We ran DFT (PBEsol) on rhombohedral LuBiAl₂O₆ [R3, No. 146] (biaxially strained by -1.2% in the (0001) plane) and found that its directionally averaged hole effective mass (harmonic mean) is 1.604 m_0.
We ran GLLB-SC on monoclinic Sc₂AlN₃ [C2/m, No. 12] and found that its directionally averaged hole effective mass (harmonic mean) is 0.452 m_0.
We ran mBJ on TiWO5 [C2] (on the lattice of HfWO5) (remark: doubtful) and found that its directionally averaged hole effective mass (harmonic mean) is 2.917 m_0.
When monoclinic YScTaNbO₈ [P2, No. 3] is calculated with LAK, the directionally averaged hole effective mass (harmonic mean) is 2.070 m_0.